DFT results

| crystal | case | method | remark | result |
|---|---|---|---|---|
| tetragonal HfO2 in P42/nmc with Al at 6.25% of the cation sites, compensating O vacancies at 1.56% and non-compensating O vacancies at 1.56% of the O sites | zero external stress, random alloy modelled by one Hf30Al2O62 SQS | HSE | not checked against measurements; the tetragonal cell is distorted, and is tetragonal only on average | shortest edge of the pseudocubic cell 5.056 Å; middle edge of the pseudocubic cell 5.056 Å; longest edge of the pseudocubic cell 5.172 Å |
| 180° polarization domain wall on the (010) plane of orthorhombic HfO2 (space group No. 29, Pca2_1) | locally Pbca wall with reversed tetragonal pattern and polar layers in register, biaxial strain -2% across the polar axis | HSE06 on r²SCAN+rVV10 geometries | not checked against measurements | calculated band gap (of a single domain, on the supercell's k-mesh) 6.11 eV; calculated band gap (with the walls, on the supercell's k-mesh) 6.04 eV; valence band edge relative to a single domain's -0.02 eV; conduction band edge relative to a single domain's -0.09 eV |
| (33-62) symmetric tilt boundary about the [1-100] axis in hexagonal close-packed Ru | - | GGA-PBEsol | the same calculation in r2SCAN missed its lab check | grain boundary energy 2.047 J/m² |
| the reaction BF3* → BF2* + F* on Ir(111) | - | harmonic transition-state theory on r²SCAN+rVV10//rev-vdW-DF2 | the same calculation in rev-vdW-DF2 missed its lab check on barriers | log10 of the forward rate constant in s⁻¹ (200 °C) 4.2; log10 of the forward rate constant in s⁻¹ (300 °C) 5.4; log10 of the forward rate constant in s⁻¹ (400 °C) 6.3; log10 of the backward rate constant in s⁻¹ (300 °C, per site at unit coverages) 12.3; log10 of the reaction probability per collision from the gas (300 °C) -6.6 |